{"formula": "AlPd6V", "sg": "No. 123", "xc": "PBEsol", "atomic volume [Å3/atom]": 14.1}
{"formula": "Y5Au2", "sg": "C2/c", "case": "(111) surface", "xc": "r²SCAN", "work function Φ [eV]": 2.79}